Computed values

| Formula | Symmetry | System | Method | Remark | Result |
|---|---|---|---|---|---|
| Cl8 Hf1 Zr1 | P2, No. 3 | - | vdW-DF-cx | - | atomic volume 25.9 Å³/atom |
| AgAsNF | R3m | - | PBE+D3(BJ) | without LO-TO splitting | highest optical phonon frequency at Γ 545 cm⁻¹ |
| Al2 As1 Ga4 P5 | Pmm2, No. 25 | at 3 GPa | PBEsol | - | unit-cell edge length a 3.836 Å; cell length b 3.837 Å; cell length c 16.26 Å; calculated density 3.904 g/cc; mean nearest-neighbor separation 2.343 Å; minimum first-shell distance around Ga 2.336 Å |
| Ga1 Mg3 Ni2 | Fd-3m, No. 227 | - | PBE | - | magnetization M 0.00 μB per atom |
| Hg2 Mn1 Te3 | Cm, No. 8 | +3% shear strain between [010] and [001] | PBE | - | max. atomic spin moment ms 4.702 μ_B; total energy per atom referenced to zero strain 1.033 meV per atom; τ_shear 0.314 GPa |
| Ge1 Si2 Sn1 | P-4m2, No. 115 | -2% uniaxial strain along [001] | GFN1-xTB (tight binding) | - | total energy per atom referenced to zero strain 1.641 meV per atom; uniaxial stress σ (positive in tension) -1.055 GPa |
| Cs1 Fe1 S2 | Immm, No. 71 | +3% biaxial strain in the (001) plane | B3LYP | - | theoretical bandgap energy 2.78 eV |
| Co2PF | R-3m | at 6 GPa | PBEsol | - | mean density of states in a window of roughly ±0.2 eV centred on EF 0.665 states/eV per atom; Fermi velocity averaged over the Fermi surface 2.793 10⁵ m/s |
| Cl1 N1 Nb1 | Pmn21, No. 31 | - | TPSS | - | mean density of states in a window of roughly ±0.2 eV centred on EF 0.371 states/eV per atom |
| Al1 Ga1 S3 | R-3, No. 148 | - | r²SCAN | - | directional harmonic mean hole mass ⟨1/mh*⟩⁻¹ 0.652 m_0 |
| Pb2RuSnO6 | C2/m | - | WC | - | mean density of states in a window of roughly ±0.2 eV centred on EF 0.446 states/eV per atom; near-EF spin polarization -93.88 %; max. atomic spin moment ms 1.292 μ_B |
| Al1 Ga1 N3 Y1 | P21, No. 4 | +2.4% uniaxial strain along [010] | PET-OMAD-S (machine-learned potential) | - | atomic volume 12.9 Å³/atom |